Computed values

compound; space group; system; theory; remark; result
an adlayer of CH3 on Si-terminated NiSi2(111); -; 1.15 nm² cell; rev-vdW-DF2; the surface itself rearranges; "work function (8.7 per nm²) 3.88 eV; mean Bader charge per adsorbate (8.7 per nm²) -0.64 e; work function (9.5 per nm²) 3.86 eV; mean Bader charge per adsorbate (9.5 per nm²) -0.64 e"
gas-phase ion-pair formation e⁻ + Al(MeCp)Me → AlMe⁺ + MeCp⁻ + e⁻; -; -; B2GP-PLYP-D3(BJ)//ωB97X-D3(BJ); not checked against measurements; thermochemical threshold energy at 0 K 7.97 eV
InAl7N8; Cm; interstitial Ar, an ordered alloy; r2SCAN; "the spin is unsure; a lower state may be missing"; "unpaired electrons (charge +2) 0.0; unpaired electrons (charge +1) 1; unpaired electrons (charge 0) 0.0; local moment on the Ar atom (charge +1, in its PAW sphere) 0.12 μB"
the reaction Al(CH3CH(CH2)CH3)(Cp)* → Al(Cp)* + CH3CH(CH2)CH3* on Al/Co-terminated CoAl(110); -; -; harmonic transition-state theory on r2SCAN+rVV10//rev-vdW-DF2; "the same calculation in rev-vdW-DF2 missed its lab check on barriers; the program warned about an electronic state; a much lower path may exist; the slab's lower magnetic state isn't used"; "log10 of the forward rate constant in s⁻¹ (200 °C) -4.9; log10 of the forward rate constant in s⁻¹ (300 °C) -1.6; log10 of the forward rate constant in s⁻¹ (400 °C) 0.8"
SiHN(C(CH3)(NCH3))(CH3) adsorbed on Ru/Si-terminated CsCl-type RuSi(110); -; -; rev-vdW-DF2; -; "net Bader charge on the adsorbate 0.03 e; work function change on adsorption (one adsorbate per 0.97 nm²) -1.60 eV; highest harmonic wavenumber of the adsorbate 3084 cm-1"
decomposition of adsorbed CH2CCO to adsorbed CH2C and adsorbed CO on the Rh(111) surface; -; -; optB88-vdW//rev-vdW-DF2; the same calculation in rev-vdW-DF2 missed its lab check; "activation barrier from the adsorbed reactant 0.22 eV; energy of the transition state relative to the gas-phase reactant -2.77 eV"
aqueous Ge(GeH3)3–H + F⁻ reaction (Ge–H scission, cluster model of germanium); -; extra explicit H2O: 3, etchant: 1 mol/L, pathway: direct, no adduct; r2SCAN-D4/SMD//B3LYP-D4; this method missed its lab check; "Gibbs energy of the reactant complex relative to the separated reactants (25 °C) 32.8 kJ/mol; Gibbs energy of the transition state relative to the separated reactants (Ge-F forms, Ge-H breaks and H transfer, 25 °C) 157.9 kJ/mol; Gibbs energy of the product complex relative to the separated reactants (25 °C) 66.7 kJ/mol"
clean (100) surface of TiN; -; In atom (bonded to 3 C, and to N of the surface) of intact adsorbed InMe3, adsorbed at an areal density of 0.86/nm²; r2SCAN on r2SCAN+rVV10 geometries; -; Bader charge of In (ground state) 1.21 e
gas-phase dissociative electron attachment e⁻ + SiH2(OEt)2 → SiH(OEt)2⁻ + H; -; -; CCSD(T)//ωB97X-D3(BJ); not checked against measurements; thermochemical threshold energy at 0 K 2.72 eV
shorted PbTiO3-based FeCAP (P4mm phase, (001) orientation) with V(001) electrodes; -; thickness 17 cation planes, terminated by TiO2, body-centered cubic vanadium strained to match the ferroelectric, abrupt junctions, single-domain state; RPBE on r2SCAN+rVV10 geometries; "the same calculation in HSE06 missed its lab check; the electrode is strained by up to 7.9%; sensitive to the k-mesh; carriers spilled into the film in r2SCAN+rVV10, so barriers and fields reflect a pinned band edge, not the interface"; "electron barrier (interface that the polarization points away from) -0.01 eV; electron barrier (interface that the polarization points toward) -0.31 eV; hole barrier (interface that the polarization points away from) 1.74 eV; hole barrier (interface that the polarization points toward) 2.04 eV"
monoclinic hafnium oxide; P21/c; interstitial Co (Co(i)), charge +1, spin 1, about Ci symmetry, nucleus: O with 1 Co at 2.00 Å and 3 Hf at 2.09 to 2.17 Å, 2.0 Å from the atom with the most spin, mean of 2 alike; r2SCAN on HSE06 geometries; in a test radical the isotropic part was over 25% off the all-electron value; "isotropic ¹⁷O hyperfine coupling a -14.1 MHz; axial ¹⁷O hyperfine coupling b (A∥ = a + 2b) -3.40 MHz"
perovskite SrTiO3 with 1 Hf for Ti in 4 formula units; -; (111) film at 0% biaxial strain, space group P1; r2SCAN+rVV10; "not checked against measurements; for one orientation of the dopants"; "effective coordination number of Hf 6; largest displacement of Hf from its ideal site 0.03 Å; mean bond length of Ti 1.950 Å; shortest bond of Ti 1.861 Å; effective coordination number of Ti 5.8; largest displacement of Ti from its ideal site 0.12 Å"
reaction CHC(C)O* + O* → CC(C)O* + OH* on the Ru(10-15) surface; -; -; rev-vdW-DF2; -; "C-H distance in the transition state (breaking bond) 1.47 Å; H-O distance in the transition state (forming bond) 1.24 Å; magnitude of the transition state's imaginary frequency (rigid slab) 1640 cm-1; net Bader charge on the adsorbate in the transition state -1.97 e; zero-point correction to the forward barrier -0.17 eV"
zircon-type hafnium silicate; -; substitutional Al impurity at the Si site (Al(Si)), charge state -1; r2SCAN; -; "Bader charge of O (mean over 4 atoms 1.7 Å from the defect's centre) -1.42 e; Bader charge of Hf (mean over 2 atoms 3.0 Å from the defect's centre) 2.73 e; Bader charge of O (mean over 4 atoms 3.3 Å from the defect's centre) -1.48 e; Bader charge of O (mean over 5 atoms 3.5 Å from the defect's centre) -1.49 e; Bader charge of Hf (mean over 2 atoms 3.6 Å from the defect's centre) 2.72 e; Bader charge of Si (one atom 3.6 Å from the defect's centre) 3.19 e"
cleavage of hydrogen from surface-bound C2H5, with CH3CH and H both staying adsorbed, on C54-TiSi2(111) terminated by silicon; -; -; harmonic transition-state theory on RPBE//rev-vdW-DF2; -; "log10 of the forward rate constant in s⁻¹ (200 °C) 3.8; log10 of the forward rate constant in s⁻¹ (300 °C) 5.3; log10 of the forward rate constant in s⁻¹ (400 °C) 6.5; log10 of the backward rate constant in s⁻¹ (300 °C, per site at unit coverages) 9.9"
hydrogenated amorphous silicon carbonitride (SiCN:H) with 39% H (modelled as Si36N22C28H54); -; reaction Si-H + NH3 → Si-NH2 + H2 of one molecule with one Si-H bond, at one 1.49 Å bond picked for a low transition state, with the attacked Si bonded to 1 H, 1 N and 2 C, and the leaving H to 1 Si; r2SCAN+rVV10; "barely checked against measurements; the glass is a bond-switching model; probably about 0.2 eV too low, to judge by coupled cluster on molecules; the highest of 2 saddles"; "transition-state energy (relative to the free gas and the empty glass) 1.04 eV; activation barrier (from the molecule's lowest state beside the bond) 1.65 eV"
dissociation step MoO2(HBr)(NH)(ad) → MoO2(NH)(ad) + HBr(ad) on β-Mo2N(001) with mixed Mo/N termination; -; -; harmonic transition-state theory on optB88-vdW//rev-vdW-DF2; "the same calculation in rev-vdW-DF2 missed its lab check on barriers; only an estimate, as no saddle converged"; "log10 of the forward rate constant in s⁻¹ (200 °C) 7.4; log10 of the forward rate constant in s⁻¹ (300 °C) 8.4; log10 of the forward rate constant in s⁻¹ (400 °C) 9.1; log10 of the backward rate constant in s⁻¹ (300 °C, per site at unit coverages) 6.4"
gas-phase reaction NiHI → Ni + HI; -; -; r2SCAN-D4//PBE0-D3(BJ); "not checked against measurements; the saddle lies below the separated products; the program warned about an electronic state"; activation enthalpy at 298 K (one step) 166.1 kJ/mol
aqueous [Ag(C2H2N3)(H2O)]; -; "linear, singlet, ligand bound by 1 ring N; ligand, in any protonation state: 1,2,4-triazole"; B3LYP-D4/C-PCM with no outer waters; -; highest harmonic wavenumber 3813 cm-1
wurtzite CoO(0001) with 5.7 bridging OH per nm² (a model of cobalt's native oxide); -; "reaction O-H* + Ru(EtCp)2 → O-Ru(EtCp)* + EtCpH (Ru(EtCp)2 = bis(ethylcyclopentadienyl)ruthenium) at a full inhibitor layer of acetylacetone (enol) (bound by Hacac + OH* → C5H7O2* + H2O; 2.8 per nm²), less one molecule per cell,, 1.40 nm² cell"; r2SCAN+rVV10; "an unconfirmed saddle; other bonds change too"; "Bader charge of the reacting H atom at the transition state 0.33 e; Bader charge of the reacting Ru atom at the transition state 0.94 e; Bader charge of the reacting C atom at the transition state -0.18 e"
4H-SiC; P63mc; Rh on Si's site, in its lowest form at each charge; HSE06; not checked against measurements; "transition level above valence band (+1/0) 1.57 eV; pressure coefficient of the transition level's height above the valence band (+1/0) 6 meV/GPa; pressure coefficient of the transition level's depth below the conduction band (+1/0) -4 meV/GPa"
polar orthorhombic HfO2 doped with 6.25% Al (cation-site basis) with both compensating (1.56%) and uncompensated (1.56%) vacancies on the O sites; -; mechanically free, single Hf30Al2O62 SQS, monodomain, long axis as 1, polarization as 3, sign of P taken from the fluorite reference; r2SCAN+rVV10; not checked against measurements; "elastic constant C44 79 GPa; elastic constant C55 69 GPa; elastic constant C66 117 GPa"
wurtzite GaN; P63mc; Ti on Ga's site, with the pure elements as reservoirs; HSE06; "a hybrid suits this metal reservoir poorly; not checked against measurements"; "formation energy with Fermi level in mid gap -2.22 eV; most stable charge with Fermi level in mid gap 1 e; formation energy with Fermi level at valence band top (charge +1) -3.82 eV; formation energy with Fermi level at valence band top (charge 0) -0.83 eV"
gas-phase ion-pair formation e⁻ + Nb(NEt2)2 → Nb(NEt2)⁻ + NEt2⁺ (rearranged) + e⁻; -; -; PBE0-D3(BJ)//ωB97X-D3(BJ); not checked against measurements; thermochemical threshold energy at 0 K 8.36 eV